formula, system, method, remark, net Sc growth per cycle (100 °C) [atoms/nm²], net Sc growth per cycle (200 °C) [atoms/nm²], net Sc growth per cycle (300 °C) [atoms/nm²], net Sc growth per cycle (400 °C) [atoms/nm²]
"thermal ALD of ScSi on Sc/Si-terminated ScSi(010) (axes c < a < b) from Sc(MeCp)3, then SiH2Cl2", "doses: 10 Pa for 2 s then 100 Pa for 10 s, with 5 s purges", a mean-field microkinetic model on RPBE//rev-vdW-DF2 (worse than guessing on published processes), "this model missed its lab check; the model has no silicide that is richer in Si; growth from the precursor alone may be false; the precursor already loosens a ligand as it lands; the model has no sink for the precursor's carbon, so any that stays limits growth; no growth of ScSi; that may be false, as this functional puts deposition too far uphill", 0.00, 0.00, 0.00, 0.00